Simulation summary

r2SCAN+rVV10 gives the band of the antisymmetric W-Cl stretch of Cl bonded to Mo and W (one mode per cell) at the reacting site before the step WCl4* → WCl3* + Cl* (earlier: WCl5 dissociates at its bond to Cl) on clean Mo(110) (1.1 nm² cell) (remark: not checked against measurements) an infrared intensity (per cell, field normal to the surface) of 0.0 km/mol.
HSE06 on r2SCAN geometries gives an O atom (bonded to 4 In; 3.46 Å from the defect) at an O vacancy (charge +2; the missing O was bonded to 2 In and 1 Zn; nearest metals Zn at 1.9 Å, In at 2.2 Å, In at 2.3 Å, In at 3.2 Å and In at 3.5 Å) in amorphous In-Ga-Zn-O (In:Ga:Zn = 10:1:1) (remark: such values missed their lab check; a learned potential made the glass) a quadrupole coupling C_Q of ¹⁷O of 1.71 MHz.
HSE06 ΔSCF on r2SCAN+rVV10 geometries predicts that a C atom (in C6H6N; bonded to N and 2 C) of the adsorbed product of the step OH* + aniline → NHPh* + H2O on hydroxylated (0001) slab of hexagonal La2O3 (OH coverage: 10.0 nm⁻²) (coverage 0.83 per nm²) (remark: its lab check passed, but had no case like this; one of several forms of this termination; the surface is metastable, as it has a lower form; the product may have lower forms; a little less sure, as it converged slowly) has a core-level C 1s binding energy (from the vacuum level of the adsorbate-free surface, calibrated to one measured line) of 289.46 eV.
HSE06 ΔSCF on r2SCAN geometries predicts that an In atom (with a share of the trapped electrons; neighbours O at 2.12, 2.16 and 2.25 Å; nearest metal Zn at 2.80 Å; 1.58 Å from the defect) at an O vacancy with one H 2.2 Å away (charge -1; as H on metal; the missing O was bonded to 2 In and 1 Zn; the metals nearest to the vacant site are In at 1.6 Å, Zn at 1.7 Å, In at 2.4 Å, Ga at 3.3 Å and In at 3.5 Å) in amorphous In-Ga-Zn-O (In:Ga:Zn = 3:1:1) (remark: not checked against measurements; a learned potential made the glass; it may ionize in a larger cell; metals trap two of the electrons, and in HSE06 such forms are almost never as stable as charge +1; without the cell's charged background, about 0.2 eV higher per unit of positive charge) has a core-level In 3d binding-energy shift (relative to its element's mean in the defect-free film) of -0.48 eV.
DFT-r2SCAN gives a Ga atom (bonded to 4 O; 4.00 Å from the defect) at an O vacancy holding one H (charge +1; as H on metal; the missing O was bonded to 1 In, 1 Ga and 2 Zn; nearest metals Zn at 1.9 Å, Zn at 1.9 Å, In at 2.2 Å, Ga at 2.5 Å and Ga at 3.6 Å) in amorphous In-Ga-Zn-O (In:Ga:Zn = 1:4:1) (remark: such values missed their lab check; a learned potential made the glass) a quadrupole coupling C_Q of ⁷¹Ga of 7.8 MHz and a field-gradient asymmetry η of 0.51.
r2SCAN on HSE06 geometries predicts that vanadium incorporated on the Ge sublattice in rutile GeO2 (P42/mnm) (charge 0, spin 1/2, about D2h symmetry, nucleus: Ge with 6 O at 1.87 to 1.91 Å, 3.44 Å from the atom with the most spin, mean of 4 alike) has a quadrupole coupling eQVzz/h of ⁷³Ge of 16.5 MHz and a net spin on the atom (in its Voronoi cell) of 0.000 electrons.
RPBE//r2SCAN+rVV10 gives the ligand transfer F* + TiCl4 → Cl* + TiFCl3, which hands Cl to a top Sn atom (originally bonded to 5 O and 1 F) on fluorinated rutile SnO2(110) (9.3 F/nm²) (1.29 nm² cell) (remark: not checked against measurements; sensitive to the slab's thickness) an adsorption energy before reaction (negative if bound) of 0.54 eV, a reaction energy (from the separated reactants to the separated products) of -0.33 eV, a reaction energy (from the separated reactants to the adsorbed products, before desorption) of 0.21 eV and a desorption energy of the gaseous product of -0.54 eV.
DFT-r2SCAN gives Mg at the Σ5 (210)[001] symmetric tilt grain boundary in fcc Al (1.12 solute atoms per nm²) (remark: this method missed its lab check) a segregation energy from its most stable site in bulk Al (negative if bound) (most stable site) of -0.41 eV.
HSE06 ΔSCF on r2SCAN geometries gives a Ga atom (with a share of the trapped electrons; neighbours O at 1.89, 1.95 and 1.96 Å; nearest metal Ga at 2.49 Å; 2.61 Å from the defect) at interstitial H (charge -1; as a hydroxyl; nearest metals Zn at 2.3 Å, Ga at 2.6 Å, In at 2.7 Å, In at 2.7 Å and In at 2.8 Å) in amorphous In-Ga-Zn-O (In:Ga:Zn = 1:2:1) (remark: not checked against measurements; a learned potential made the glass; metals trap two of the electrons, and in HSE06 such forms are almost never as stable as charge +1; includes a lasting rearrangement of the glass; without the cell's charged background, about 0.2 eV higher per unit of positive charge) a core-level Ga 2p binding-energy shift (relative to its element's mean in the defect-free film) of 0.00 eV.
HSE06 (relaxed in HSE06) gives interstitial H in amorphous In2O3 (in cells of 150 atoms) (150-atom sample no. 3) (remark: a learned potential made the glass; the activation energy is too high, to judge by measurements on In-Ga-Zn oxides) a long-range migration barrier from the deepest site (charge +1) of 1.29 eV.
harmonic transition-state theory on rev-vdW-DF2 predicts that the reaction Rh(cyclo[CCH2CH2CHCHCH2CH2CH])(acac)* → Rh(acac)* + cyclo[CCH2CH2CHCHCH2CH2CH]* on Rh(100) (acac: acetylacetonate) (remark: this method missed its lab check on barriers; a much lower path may exist; DFT didn't follow the whole path) has a log10 of the forward rate constant in s⁻¹ (200 °C) of -0.7, a log10 of the forward rate constant in s⁻¹ (300 °C) of 1.9, a log10 of the forward rate constant in s⁻¹ (400 °C) of 3.7 and a log10 of the backward rate constant in s⁻¹ (300 °C, per site at unit coverages) of 3.3.
DD-r2SCAN predicts that a defect pair of an O vacancy and La incorporated on the Al sublattice in alpha-Al2O3 (R-3c) (in its lowest form at each charge) (remark: the supercell may bias an open shell's anisotropy; not checked against measurements) has a lowest principal value of the elastic dipole (positive if it expands the crystal) (charge +1, Fermi level at the valence band top) of 21.4 eV, a middle principal value of the elastic dipole (positive if it expands the crystal) (charge +1, Fermi level at the valence band top) of 22.2 eV and a highest principal value of the elastic dipole (positive if it expands the crystal) (charge +1, Fermi level at the valence band top) of 28.6 eV.
LC-ωPBE-D3(BJ)/SMD//B3LYP-D4 predicts that the aqueous cleavage of the Si-O bond of Si(OH)2F-OSiH3 (a cluster model of SiO2) by OH⁻ (4 further explicit waters, etchant at 1 mol/L, associative path) (remark: this method missed its lab check) has a Gibbs energy of the reactant complex relative to the separated reactants (25 °C) of -31.5 kJ/mol, a Gibbs energy of the first transition state relative to the separated reactants (Si-O forms and 2 H transfers, 25 °C) of 29.9 kJ/mol, a Gibbs energy of the intermediate relative to the separated reactants (adduct, 25 °C) of -21.4 kJ/mol, a Gibbs energy of the second transition state relative to the separated reactants (Si-O breaks, 25 °C) of 16.6 kJ/mol and a Gibbs energy of the product complex relative to the separated reactants (25 °C) of -18.6 kJ/mol.
r2SCAN molecular dynamics gives one impact of a neutral 50 eV Ar atom on clean α-quartz SiO2(0001) closed with siloxane bridges (incident along the normal, on a line that passes 1.66 Å from O at the top and 1.59 Å from O 0.2 Å below the top, slab at 0 K, depths below the host's highest atom, negative above it) (remark: the total energy wasn't well conserved; one trajectory, not a mean) a gain in potential energy (at 0.8 fs) of -0.03 eV, a gain in potential energy (at 5 fs) of 0.15 eV, a gain in potential energy (at 9.2 fs) of 1.42 eV, a gain in potential energy (at 13.5 fs) of 6.04 eV, a gain in potential energy (at 18.2 fs) of 11.57 eV and a gain in potential energy (at 23.3 fs) of 10.05 eV.
DFT-r2SCAN gives a Zn atom (bonded to 4 O; 2.88 Å from the defect) at an O vacancy (charge +2; the missing O was bonded to 3 Ga; nearest metals Ga at 2.3 Å, Ga at 2.4 Å, Ga at 2.7 Å, Zn at 2.9 Å and Ga at 3.1 Å) in non-crystalline Ga-Zn oxide of metal composition Ga:Zn = 2:1 (remark: such values missed their lab check; a learned potential made the glass; includes a lasting rearrangement of the glass) a quadrupole coupling C_Q of ⁶⁷Zn of 15.8 MHz and a field-gradient asymmetry η of 0.74.
DD-PBE0 on HSE06 geometries predicts that a defect pair of Y incorporated on the Ti sublattice and Y incorporated on the Ti sublattice in anatase (TiO2) (charge -1, spin 1/2, about C1 symmetry, nucleus: Y with 6 O at 2.10 to 2.28 Å, part of the defect, 4.64 Å from the atom with the most spin) (remark: the isotropic part lacks core polarization) has an isotropic ⁸⁹Y hyperfine coupling a of 0.26 MHz and an axial ⁸⁹Y hyperfine coupling b (A∥ = a + 2b) of -0.02 MHz.
vdW-DF2 predicts that the N2H4 adsorption complex on clean Ti(0001) (coverage 0.84 per nm², intact) (remark: the same calculation in r2SCAN+rVV10 missed its lab check; at best metastable, as a reacted form is lower in r2SCAN+rVV10) has an adsorption energy (negative if bound) of -1.33 eV.
ωB97M-V/C-PCM//B3LYP-D4 predicts that hydrolysis of the Zn–Se bond in the ZnSe cluster model Zn(OH)(H2O)2-SeH by H2O in aqueous solution (3 further explicit waters, in pure water, hydrolysis) (remark: this method missed its lab check; the change with temperature is unreliable; the metal has fewer neighbors than in many solids, so may react far more easily than its film; the metal may hold too few waters; ωB97M-V's barriers on metals are below measured ones) has a log10 of the Eyring rate per bond in s⁻¹ (80 °C, in pure water) of 3.9 and a log10 of the Eyring rate per bond in s⁻¹ (160 °C, in pure water) of 5.3.
r2SCAN on r2SCAN+rVV10 geometries gives a surface Ta atom (bonded to 5 O, and to N of the adsorbate; 3.7 Å below the adsorbate-free surface's top heavy atom) beside intact adsorbed SiMe3(NMe2) on amorphous Ta2O5 surface with OH at an areal density of 4.7 nm⁻² (coverage 0.79 per nm²) (remark: one small patch, and a learned potential made the glass; the surface is metastable, as it has a lower form; at best metastable, as a reacted form is lower) a Bader charge of Ta (ground state) of 2.92 e and a Bader charge of Ta (with the core hole, counting its charge) of 2.78 e.
ωB97M-V/C-PCM//B3LYP-D4 predicts that the scission of the Si-N bond of Si(NHSiH3)2(NH2)-NH2 (a Si3N4 model cluster) by H2F3⁻ in aqueous solution (3 further explicit waters, etchant at 1 mol/L, associative path) (remark: this method missed its lab check; another path, with a much lower barrier, may be taken instead; a deeper minimum may come first, from which it would be higher; ωB97M-V's Si-N barriers are far below those from measured etch rates) has a Gibbs energy barrier at 25 °C (largest rise from the reactants or any minimum reached first) of 32.6 kJ/mol and a log10 of the Eyring rate per bond in s⁻¹ (25 °C, 1 mol/L of etchant) of 7.1.
r2SCAN+rVV10 predicts that cluster of 6 In atoms on Pt(111) (lowest heaped or upright form) (remark: the program warned about an electronic state) has a shortest In-In distance within the cluster of 3.08 Å, a shortest distance to a surface Pt atom of 2.61 Å, a net Bader charge on the cluster of 2.74 e, a net Hirshfeld spin moment on the cluster of 0.0 μB and an adhesion energy against the free cluster frozen in this shape (positive if bound) of 14.91 eV.
ωB97M-V/SMD//B3LYP-D4 predicts that aqueous-phase scission of the silicon–oxygen bond in SiF3-OSiH3 (a molecular model for SiO2) by H2O2 (whose oxygen–oxygen bond stays intact) (3 further explicit waters, etchant at 1 mol/L, associative path) (remark: this method missed its lab check) has an electronic energy of the reactant complex relative to the separated reactants of -24.3 kJ/mol, an electronic energy of the first transition state relative to the separated reactants (Si-O forms) of -21.1 kJ/mol, an electronic energy of the first intermediate relative to the separated reactants (adduct) of -39.8 kJ/mol, an electronic energy of the second transition state relative to the separated reactants (H transfer) of -23.6 kJ/mol, an electronic energy of the second intermediate relative to the separated reactants (adduct) of -42.9 kJ/mol and an electronic energy of the third transition state relative to the separated reactants (Si-O forms and H transfer) of -3.0 kJ/mol.
HSE06 on r2SCAN geometries gives an In atom (bonded to 5 O; 2.76 Å from the defect) at interstitial H (charge -1; as a hydroxyl; nearest metals In at 2.5 Å, In at 2.5 Å, In at 2.6 Å, In at 2.8 Å and Ga at 3.0 Å) in non-crystalline In-Ga oxide of metal composition In:Ga = 1:1 (remark: such values missed their lab check, which had only other elements; a learned potential made the glass; metals trap two of the electrons, and in HSE06 such forms are almost never as stable as charge +1; includes a lasting rearrangement of the glass; the sign means little, as η is near 1) a quadrupole coupling C_Q of ¹¹⁵In of -161 MHz.
r2SCAN+rVV10 predicts that a free-standing (112) slab of tetragonal (P42/nmc) Hf0.5Zr0.5O2 with 8 cation layers (indexed on a 3.6 × 3.6 × 5.2 Å cell, Hf and Zr in alternate planes, with 2 H2O taken up on each face per 37 Å² cell) (remark: not checked against measurements; it may have no barrier to the lower form; sensitive to the arrangement of H; only metastable; the k-mesh can miss a band edge) has an ionisation energy (face with the higher vacuum level) of 6.29 eV, an ionisation energy (face with the lower vacuum level) of 5.84 eV, an electron affinity (face with the higher vacuum level) of 1.99 eV and an electron affinity (face with the lower vacuum level) of 1.54 eV.